a-TiO2, one H2O molecule, lowest-energy interstitial site of one cell, centre 2.31 Å from the nearest pristine host atom, shortest contact with the host H···O 1.58 Å by r2SCAN on r2SCAN+rVV10 geometries (remark: not checked against measurements; a learned potential made the glass; for the intact gas, which may also react with the glass) -> insertion energy (from the gas phase, negative when bound) -0.54 eV
pristine TiN(100), reaction [C4H7O]* + Ru(EtCp)2 → EtCp* + [C4H7O]Ru(EtCp)* (Ru(EtCp)2 = bis(ethylcyclopentadienyl)ruthenium) at a full inhibitor layer of butanal (bound by butanal → C4H7O* + ½ H2; 5.6 per nm²), 1.78 nm² periodic slab, gas held at 10 Pa by transition-state theory on rev-vdW-DF2//r2SCAN+rVV10 (remark: not checked against measurements; a structure isn't fully relaxed; from a constrained structure, not a true saddle; with estimated vibrations) -> log k (base 10, k in s⁻¹) for the surface reaction from the adsorbed state at 250 °C -61.0
third transition state in the aqueous cleavage of the Si-N bond of Si(NH2)2F-NHSiH3 (a cluster model of silicon nitride) by acid hydrolysis with H3O⁺, 4 further explicit waters, etchant at 1 mol/L, associative path; at this point: H transfer by B3LYP-D4/C-PCM -> Si–N distance to the leaving group 1.807 Å, absolute value of the imaginary frequency 826 cm^-1
Cu/H/Cu sandwich with fcc (111) leads and an H coverage of 7.5 atoms/nm², written bottom/top, close-packed rows ∥, the two leads aligned with each other by r²SCAN (remark: an idealized interface) -> mean Bader charge of the interlayer's H atoms -0.28 e, closest H-Cu approach 1.82 Å